We ran PBE0@PBE on ordered In0.75Al0.25N (P3m1, #156) and found that its calculated smallest direct gap is 1.806 eV.
We ran GGA-PBEsol on Mg2Cu3O5 (I-4m2) and found that its density of electronic states g(E) within roughly 0.2 eV on either side of the Fermi level is 0.751 states/eV per atom, its spin polarisation near the Fermi level is -24.76 % and its maximum local spin moment is 0.286 Bohr magnetons.
We ran rev-vdW-DF2 on ordered Sn0.5Ge0.5S2 (P-3m1, #164) ([11-20], [0001] shear strain component = +2.25%) (remark: doubtful) and found that its directional harmonic mean hole mass ⟨1/mh*⟩⁻¹ is 0.979 mₑ.
When hexagonal dipraseodymium trioxide (-1.5% [1-100] uniaxial strain) is calculated with GGA-PBE, the density of electronic states g(E) within roughly 0.2 eV on either side of the Fermi level is 1.855 states/eV per atom, the spin polarisation near the Fermi level is 100 %, the maximum local spin moment is 1.845 Bohr magnetons, the E_strain is 1.007 meV atom⁻¹ and the uniaxial stress (tension positive) is -1.404 GPa.